Calculated properties

According to r2SCAN with HSE06 band edges, a scandium atom occupying an yttrium lattice site in rhombohedral yttrium oxyfluoride [No. 166] (in the growth that favours it most, with chemical potentials relative to the elements of -0.01 eV for Sc and -0.27 eV for Y) (remark: not checked against measurements) has a defect formation energy of the 0 charge state for E_F at the valence band edge of 0.54 eV, a defect formation energy of the -1 charge state for E_F at the valence band edge of 6.64 eV, a defect formation energy of the -2 charge state for E_F at the valence band edge of 12.84 eV and a formation energy with the Fermi level at midgap of 0.54 eV. At the r2SCAN with HSE06 band edges level, the tungsten interstitial in monoclinic hafnium oxide (in the growth that favours it most, with chemical potentials relative to the elements of 0 eV for W) (remark: a lower state may be missing; not checked against measurements) shows a defect formation energy of the -1 charge state for E_F at the valence band edge of 12.59 eV and a defect formation energy of the -2 charge state for E_F at the valence band edge of 17.60 eV. According to r2SCAN with HSE06 band edges, a nickel atom occupying a gallium lattice site in cubic ordered Ga0.25Al0.75P [No. 215] (an ordered alloy, in the growth that favours it most, with chemical potentials relative to the elements of -0.66 eV for Ni and -0.74 eV for Ga) (remark: not converged with the cell's size; not checked against measurements) has a defect formation energy of the +1 charge state for E_F at the valence band edge of 1.91 eV. At the r2SCAN with HSE06 band edges level, the arsenic interstitial in cubic ordered Mg0.25Zn0.75Se [No. 215] (an ordered alloy, in the growth that favours it most, with chemical potentials relative to the elements of 0 eV for As) (remark: a lower state may be missing; an unsure finite-size correction; not checked against measurements) shows a defect formation energy of the +4 charge state for E_F at the valence band edge of 1.39 eV. At the r2SCAN+rVV10 with HSE06 band edges level, B on Te's site in rhombohedral Bi2Te3 [R-3m] (on the 6c site with 3 Bi + 2 Te neighbours at a mean 3.36 Å, in the growth that favours it most, with chemical potentials relative to the elements of 0 eV for B and -0.45 eV for Te) (remark: not checked against measurements) shows a defect formation energy of the +4 charge state for E_F at the valence band edge of 2.12 eV. According to HSE06, a barium atom occupying a gallium lattice site in cubic gallium phosphide (with the pure elements as reservoirs) (remark: not converged with the cell's size; not checked against measurements) has a defect formation energy of the +1 charge state for E_F at the valence band edge of 2.07 eV. According to r2SCAN with HSE06 band edges, the titanium interstitial in cubic lanthanum oxide (in the growth that favours it most, with chemical potentials relative to the elements of -0.03 eV for Ti) (remark: a lower state may be missing; an unsure finite-size correction; not checked against measurements) has a defect formation energy of the +4 charge state for E_F at the valence band edge of -11.89 eV and a formation energy with the Fermi level at midgap of -2.04 eV. According to r2SCAN with HSE06 band edges, an iridium atom occupying a zinc lattice site in orthorhombic ordered Mg0.5Zn0.5O [No. 26] (an ordered alloy, in the growth that favours it most, with chemical potentials relative to the elements of 0 eV for Ir and -1.86 eV for Zn) (remark: the host itself is unstable; the chemical potentials are unsure; the defect may not keep this charge in a larger cell; not checked against measurements) has a defect formation energy of the -2 charge state for E_F at the valence band edge of 11.93 eV. At the HSE06 level, a palladium atom occupying an aluminum lattice site in zinc-blende aluminum antimonide (with the pure elements as reservoirs) (remark: a hybrid suits this metal reservoir poorly; not checked against measurements) shows a defect formation energy of the -3 charge state for E_F at the valence band edge of 4.96 eV. According to r2SCAN with HSE06 band edges, an iron atom occupying an indium lattice site in cubic ordered In0.25Al0.75P [No. 215] (an ordered alloy, in the growth that favours it most, with chemical potentials relative to the elements of -0.14 eV for Fe and 0 eV for In) (remark: not checked against measurements) has a defect formation energy of the +2 charge state for E_F at the valence band edge of 1.78 eV, a defect formation energy of the 0 charge state for E_F at the valence band edge of 1.46 eV, a defect formation energy of the -1 charge state for E_F at the valence band edge of 2.86 eV, a defect formation energy of the -2 charge state for E_F at the valence band edge of 5.43 eV and a formation energy with the Fermi level at midgap of 1.46 eV. At the r2SCAN with HSE06 band edges level, a chlorine atom occupying an arsenic lattice site in cubic ordered In0.25Al0.75As [No. 215] (an ordered alloy, in the growth that favours it most, with chemical potentials relative to the elements of -2.24 eV for Cl and -0.78 eV for As) (remark: the defect may not keep this charge in a larger cell; not checked against measurements) shows a defect formation energy of the -1 charge state for E_F at the valence band edge of 4.98 eV. At the r2SCAN+rVV10 with HSE06 band edges level, the ruthenium interstitial in triclinic ordered GeSe0.75S0.25 [No. 2] (an ordered alloy, in the growth that favours it most, with chemical potentials relative to the elements of -1.02 eV for Ru) (remark: a lower state may be missing; not checked against measurements) shows a defect formation energy of the +3 charge state for E_F at the valence band edge of 1.68 eV, a defect formation energy of the +2 charge state for E_F at the valence band edge of 1.15 eV, a defect formation energy of the +1 charge state for E_F at the valence band edge of 1.60 eV, a defect formation energy of the 0 charge state for E_F at the valence band edge of 2.15 eV, a defect formation energy of the -1 charge state for E_F at the valence band edge of 2.88 eV and a defect formation energy of the -2 charge state for E_F at the valence band edge of 3.71 eV. At the HSE06 level, P on Mg's site in Mg3CdTe4 [P-43m] (an ordered alloy, with the pure elements as reservoirs) (remark: not checked against measurements) shows a defect formation energy of the -2 charge state for E_F at the valence band edge of 8.79 eV. At the r2SCAN+rVV10 with HSE06 band edges level, a calcium atom occupying an aluminum lattice site in tetragonal ordered Ga0.5Al0.5Sb [No. 115] (an ordered alloy, in the growth that favours it most, with chemical potentials relative to the elements of -2.25 eV for Ca and -0.48 eV for Al) (remark: not checked against measurements) shows a defect formation energy of the 0 charge state for E_F at the valence band edge of 2.58 eV, a defect formation energy of the -1 charge state for E_F at the valence band edge of 2.66 eV and a formation energy with the Fermi level at midgap of 2.11 eV. At the r2SCAN+rVV10 with HSE06 band edges + a hydrogenic model with r2SCAN's band mass level, a hydrogen atom occupying a sulfur lattice site in galena (lead sulfide) (in the growth that favours it most, with chemical potentials relative to the elements of -0.71 eV for H and -1.34 eV for S) (remark: not checked against measurements) shows a defect formation energy of the 0 charge state for E_F at the valence band edge of 2.11 eV. At the r2SCAN with HSE06 band edges level, a gold atom occupying a magnesium lattice site in cubic ordered Mg0.125Zn0.875Se [No. 216] (an ordered alloy, in the growth that favours it most, with chemical potentials relative to the elements of 0 eV for Au and -2.68 eV for Mg) (remark: not checked against measurements) shows a defect formation energy of the +1 charge state for E_F at the valence band edge of 0.78 eV, a defect formation energy of the -1 charge state for E_F at the valence band edge of 2.27 eV and a formation energy with the Fermi level at midgap of 1.02 eV. According to r2SCAN with HSE06 band edges, a niobium atom occupying a lead lattice site in rhombohedral PZT 50/50 [No. 160] (on the 3a site with 9 O neighbours at a mean 2.77 Å, in the growth that favours it most, with chemical potentials relative to the elements of -4.46 eV for Nb and 0 eV for Pb) (remark: not checked against measurements) has a defect formation energy of the -1 charge state for E_F at the valence band edge of 8.40 eV. According to r2SCAN with HSE06 band edges, a rhenium atom occupying a silicon lattice site in zircon (ZrSiO4) (in the growth that favours it most, with chemical potentials relative to the elements of -0.71 eV for Re and -5.08 eV for Si) (remark: an unsure finite-size correction; not checked against measurements) has a defect formation energy of the -4 charge state for E_F at the valence band edge of 25.24 eV and a defect formation energy of the -5 charge state for E_F at the valence band edge of 30.96 eV.